- 2H-SiC (P63mc), (10-10) surface, 8.0 Å film, hydrogen-capped: GGA-PBE (remark: doubtful: it includes the strain energy of another functional's geometry) excess energy per unit surface area vs. the bulk and free H2 molecules -0.030 J/m2
- hexagonal diamond Sn (P63/mmc), (0001) surface, 3.8 Å film, hydrogen-capped: GGA-PBE (remark: doubtful: it includes the strain energy of another functional's geometry) excess energy per unit surface area vs. the bulk and free H2 molecules 0.345 J/m2
- diamond (C), (1 1 1) surface, 8.2 Å layer with hydrogen surface passivation: PET-OMat-S (machine-learned potential) excess energy per unit surface area vs. the bulk and free H2 molecules -1.006 J/m2
- ordered Ge0.75Sn0.25(11-20) (P3m1), 4.2 Å layer with hydrogen surface passivation: GGA-PBEsol excess energy per unit surface area vs. the bulk and free H2 molecules 0.322 J/m2
- ordered Si0.5Ge0.5(1 0 0) (Pmma), 3.9 Å layer with hydrogen surface passivation: GGA-PBEsol excess energy per unit surface area vs. the bulk and free H2 molecules 0.252 J/m2
- diamond cubic Si (Fd-3m), (001) surface, 6.8 Å film, hydrogen-capped: PET-OMat-S (machine-learned potential) excess energy per unit surface area vs. the bulk and free H2 molecules 0.381 J/m2
- ordered Sn0.5Ge0.5(10-10) (P6_3mc), 11.2 Å layer with hydrogen surface passivation: PET-OMat-S (machine-learned potential) excess energy per unit surface area vs. the bulk and free H2 molecules 0.308 J/m2
- ordered Sn0.25Si0.75(0 1 0) (Fmm2), 4.8 Å layer with hydrogen surface passivation: revPBE (remark: doubtful: it includes the strain energy of another functional's geometry) excess energy per unit surface area vs. the bulk and free H2 molecules 0.342 J/m2
- Ge2Si(1 0 0) (I-4m2), 8.0 Å layer with hydrogen surface passivation: PET-MAD-S 1.6 (machine-learned potential) excess energy per unit surface area vs. the bulk and free H2 molecules 0.357 J/m2
- SnSi2Ge3 (Cm), (010) surface, 4.0 Å film, hydrogen-capped: PET-OMat-S (machine-learned potential) excess energy per unit surface area vs. the bulk and free H2 molecules 0.187 J/m2
- Ge5Sn (P3m1), (11-20) surface, 6.2 Å film, hydrogen-capped: GGA-PBEsol excess energy per unit surface area vs. the bulk and free H2 molecules 0.349 J/m2
- lonsdaleite Ge(10-11), 10.7 Å layer with hydrogen surface passivation: PET-MAD-S 1.6 (machine-learned potential) excess energy per unit surface area vs. the bulk and free H2 molecules 0.433 J/m2
- Si3Ge2Sn(11-20) (P3m1), 8.1 Å layer with hydrogen surface passivation: RPBE (remark: doubtful: it includes the strain energy of another functional's geometry) excess energy per unit surface area vs. the bulk and free H2 molecules 0.008 J/m2
- Si3GeSn2(1 0 0) (Imm2), 4.1 Å layer with hydrogen surface passivation: DFT-LDA (remark: doubtful: it includes the strain energy of another functional's geometry) excess energy per unit surface area vs. the bulk and free H2 molecules 0.213 J/m2
- ordered Si0.75Ge0.25(0 1 0) (Cc), 10.1 Å layer with hydrogen surface passivation: PET-OMAD-S (machine-learned potential) excess energy per unit surface area vs. the bulk and free H2 molecules 0.161 J/m2
- SnSi5(0 1 0) (Imm2), 5.9 Å layer with hydrogen surface passivation: GGA-PBE (remark: doubtful: it includes the strain energy of another functional's geometry) excess energy per unit surface area vs. the bulk and free H2 molecules 0.138 J/m2
- ordered Sn0.5Ge0.25Si0.25(11-20) (R3m), 8.7 Å layer with hydrogen surface passivation: GGA-PBE excess energy per unit surface area vs. the bulk and free H2 molecules 0.348 J/m2
- ordered Si0.5Ge0.25Sn0.25(11-20) (P3m1), 6.2 Å layer with hydrogen surface passivation: PW91 (remark: doubtful: it includes the strain energy of another functional's geometry) excess energy per unit surface area vs. the bulk and free H2 molecules 0.089 J/m2
- Sn2SiGe3(11-20) (P3m1), 4.2 Å layer with hydrogen surface passivation: DFT-LDA (remark: doubtful: it includes the strain energy of another functional's geometry) excess energy per unit surface area vs. the bulk and free H2 molecules 0.160 J/m2
- zinc-blende SnC(1 1 0), 8.9 Å layer with hydrogen surface passivation: MACE-MPA-0 (machine-learned potential) excess energy per unit surface area vs. the bulk and free H2 molecules -0.625 J/m2
- GeSi2(11-20) (P3m1), 7.9 Å layer with hydrogen surface passivation: PET-OMat-S (machine-learned potential) excess energy per unit surface area vs. the bulk and free H2 molecules 0.127 J/m2
- SnGe4Si(11-20) (P3m1), 8.2 Å layer with hydrogen surface passivation: r2SCAN meta-GGA (remark: doubtful: it includes the strain energy of another functional's geometry) excess energy per unit surface area vs. the bulk and free H2 molecules 0.264 J/m2
- SiSn (Imm2), (010) surface, 3.7 Å film, hydrogen-capped: r2SCAN meta-GGA excess energy per unit surface area vs. the bulk and free H2 molecules 0.189 J/m2
- SnSi2(1 0 0) (I-4m2), 8.3 Å layer with hydrogen surface passivation: RPBE (remark: doubtful: it includes the strain energy of another functional's geometry) excess energy per unit surface area vs. the bulk and free H2 molecules 0.181 J/m2
- ordered Sn0.75Ge0.25(11-20) (P3m1), 4.5 Å layer with hydrogen surface passivation: DFT-LDA (remark: doubtful: it includes the strain energy of another functional's geometry) excess energy per unit surface area vs. the bulk and free H2 molecules 0.357 J/m2
- Ge5Si(1 0 0) (Imm2), 6.0 Å layer with hydrogen surface passivation: PET-OMAD-S (machine-learned potential) excess energy per unit surface area vs. the bulk and free H2 molecules 0.289 J/m2
- Ge3Si (P63mc), (10-10) surface, 13.7 Å film, hydrogen-capped: GGA-PBE (remark: doubtful: it includes the strain energy of another functional's geometry) excess energy per unit surface area vs. the bulk and free H2 molecules 0.277 J/m2